gaseous YMe2⁻, singlet, anion of: dimethylyttrium
functional: PBE0-D3(BJ)//ωB97X-D3(BJ)
electronic energy of the triplet relative to the singlet: 0.42 eV

3C-SiC (space group F-43m) doped with 3.0×10²¹ cm⁻³ N occupying 6.25% of the C sites, periodic array of neutral dopants, at the undoped r2SCAN lattice, no spin-orbit coupling
functional: r2SCAN meta-GGA
remark: the same calculation in HSE06 missed its lab check
calculated change in the band gap (undoped host with as many electrons in jellium): -0.027 eV
optical effective mass (undoped host with as many electrons in jellium): 0.411 m_e
unscreened plasma energy (undoped host with as many electrons in jellium): 3.18 eV

TiAlN2 in I41/amd, F migration by the interstitial mechanism, at rest F takes a site of N and pushes that atom out, at the highest saddle for diffusion in three dimensions, F next to 1 Al and 1 Ti and 2 N
functional: r2SCAN meta-GGA
remark: rough, from a coarse k-mesh
relaxation volume: 14.8 Å³

alpha-Al2O3 in R-3c, P on Al's site, charge +2, no free-carrier scattering, averaged over directions
functional: r²SCAN + T-matrix and Boltzmann transport
remark: this method missed its lab check on dopants that give free carriers; the defect's scattering is probably a little low
lattice thermal conductivity at 300 K (1e17 defects/cm³): 39.5 W/(m K)
lattice thermal conductivity at 300 K (1e18 defects/cm³): 39.5 W/(m K)
lattice thermal conductivity at 300 K (1e19 defects/cm³): 39.0 W/(m K)
lattice thermal conductivity at 300 K (1e20 defects/cm³): 35.2 W/(m K)
lattice thermal conductivity at 300 K (1e21 defects/cm³): 24.1 W/(m K)